First-principles data

magnesium zinc oxide (MgZnO2) (No. 12), +3% biaxial strain parallel to (001) by r²SCAN → electron effective mass 0.28 m_e
C7H3F2P (No. 11) by rVV10 → electron effective mass 2.48 m_e
B1 Ga1 N2 (No. 115), uniaxial strain ε = +1% along [110] by r²SCAN (remark: doubtful: the result may have an error that comes from the set-up or the analysis) → electron effective mass 0.46 m_e
Kr (No. 194) by SOGGA → electron effective mass 0.54 m_e [experiment: Kr (solid, Fm-3m): electron mass 0.5 m_e (from Wannier series of methyl iodide impurity, impurity absorption spectra)]
Al3 As4 In3 Sb2 (No. 8) by r²SCAN-L (remark: doubtful: the gap is so narrow that the bands may be inverted) → electron effective mass 0.06 m_e
Ge1 S2 (No. 14), with the lattice vectors of SiS2 by r²SCAN → electron effective mass 0.82 m_e
H2 S1 Se3 V2 (No. 160) by DFT-LDA → electron effective mass 0.86 m_e
cadmium magnesium selenide (Cd4MgSe5) (No. 82) by SCAN+rVV10 → electron effective mass 0.12 m_e
In3Al2B3P8 (P222), -1% biaxial strain in the (010) plane by r²SCAN → electron effective mass 0.58 m_e
C1 Te2 (No. 205) by HISS (remark: doubtful: the result may have an error that comes from the set-up or the analysis) → electron effective mass 1.66 m_e
C1 N4 Si2 (No. 41), uniaxial strain ε = -0.5% along [010] by HSE → electron effective mass 0.94 m_e
C14H12N2Se4 (P-1), at 2 GPa by HSE06+D3 → electron effective mass 0.90 m_e
Au1 O6 Sb3 (No. 10) by GGA-PBEsol (remark: doubtful: the gap is so narrow that the bands may be inverted) → electron effective mass 0.93 m_e
mercury indium aluminum chloride (Hg2InAlCl4) (No. 8) by DFT-LDA → electron effective mass 0.60 m_e
SiHBr3 (P63) by GLLB-SC → electron effective mass 1.04 m_e
As1 K1 S3 (No. 71) by M06-SX (remark: doubtful) → electron effective mass 1.24 m_e
KScTe2 (R-3m) by HSE → electron effective mass 0.58 m_e
Bi2 S9 Sb2 Sc2 (No. 8) by rev-vdW-DF2 (remark: doubtful) → electron effective mass 0.83 m_e
Nb1 O11 Pb1 Ta1 V2 (No. 160), -2% biaxial strain parallel to (0001) by GGA-PBEsol → electron effective mass 0.84 m_e
Cl4 F2 K2 S1 (No. 139), with the lattice vectors of K2SeF2Cl4 by HSE → electron effective mass 0.88 m_e
scandium aluminum bromide (ScAlBr6) (No. 225) by PBEsol+SOC → electron effective mass 0.49 m_e
indium aluminum nitride (In2AlN3) (No. 8) by GGA-PBEsol → electron effective mass 0.09 m_e
C2H8AtN (No. 12) by rVV10 → electron effective mass 0.68 m_e
Ba2 H3 N3 Sr4 (No. 12), +1% biaxial strain parallel to (010) by r²SCAN → electron effective mass 0.60 m_e
Au3 Bi1 Na2 P1 Rb1 (No. 160) by r²SCAN (remark: doubtful) → electron effective mass 0.24 m_e
Al1 In1 S2 Se1 (No. 36), +3% biaxial strain parallel to (010) by LMBJ → electron effective mass 0.38 m_e
Si1 Te4 Zn2 (No. 121) by mBEEF (remark: doubtful) → electron effective mass 0.67 m_e
Br1 P1 Pb1 Sr1 (No. 160), uniaxial strain ε = +1.5% along [1-100] by r²SCAN → electron effective mass 0.28 m_e
Cd3BeSeTe3 (P3m1) by GGA-PBEsol → electron effective mass 0.09 m_e
Cu2ZnTiS4 (I-4) by r²SCAN → electron effective mass 0.81 m_e
La1 O1 S1 (No. 64), -1.2% biaxial strain parallel to (010) by PBEsol+D3(BJ) → electron effective mass 0.61 m_e
rubidium titanium tungsten nitride (Rb2TiWN4) (No. 82), +1% biaxial strain parallel to (001) by GGA-PBEsol → electron effective mass 0.57 m_e